## Ba6As2SeS (space group P21/c)
HSE06 results
calculated minimum direct energy gap: 0.45 eV

## Ca2InF7 (space group P21/c)
r2SCAN results
splitting of the top two valence bands: 0.00 eV

## Br$_2$CdF$_2$K$_2$ (space group I4/mmm)
r2SCAN+rVV10 results
average Bader volume per K atom: 19.7 Å3
average Bader volume per Cd atom: 14.7 Å3
average Bader volume per Br atom: 38.8 Å3
average Bader volume per F atom: 15.1 Å3

## CrKRbS$_3$ (space group C2/c)
r2SCAN+rVV10 results
E$_{form}$: -1.15 eV per atom

## AsCd$_4$ITe$_2$ (space group I-42m)
r2SCAN+rVV10 results
average Bader volume per Cd atom: 25.0 Å3
average Bader volume per As atom: 33.9 Å3
average Bader volume per Te atom: 44.7 Å3
average Bader volume per I atom: 47.9 Å3

## PbSb2O6-type strontium metaantimonate (space group P-31m)
r2SCAN results
mean atoms-in-molecules (AIM) charge on Sr: 1.72 e
mean atoms-in-molecules (AIM) charge on Sb: 3.05 e
mean atoms-in-molecules (AIM) charge on O: -1.30 e

## magnesium metavanadate (MgV$_2$O$_6$) (space group C2/m)
r2SCAN results
B/G ratio: 1.65
longitudinal wave velocity: 4.79 km/s
transverse sound velocity: 2.77 km/s
average sound velocity: 3.08 km/s
Θ$_D$: 390 K
κ$_{min}$: 1.0 W/m·K

## V$_{13}$W$_3$ (space group Amm2)
r2SCAN results
σ$_{abs}$/V for a small spherical nanoparticle in water at λ = 400–700 nm: 11 μm²/μm³
σ$_{abs}$/V for a small spherical nanoparticle in water at λ = 700–1350 nm: 5.8 μm²/μm³

## CaIrZn4 (space group Pmma)
r2SCAN results
remark: metallic, and in good metals electrons carry most of the heat
B/G ratio: 2.24
longitudinal wave velocity: 3.81 km/s
transverse sound velocity: 2.01 km/s
average sound velocity: 2.25 km/s
Θ$_D$: 255 K
κ$_{min}$: 0.63 W/m·K

## Ba$_3$CoMn$_2$O$_9$ (space group C2/m)
r2SCAN+U results
volume: 12.9 Å³ per atom

## ordered SrAg$_2$In$_{1.5}$Ga$_{0.5}$ (space group P-4m2)
r2SCAN results
Re ε$_r$ at 633 nm wavelength: -16
imaginary part of the relative permittivity at 633 nm: 8.9

## Cl$_8$H$_2$NaOs (space group C2/m)
r2SCAN+rVV10 results
volume: 22.6 Å³ per atom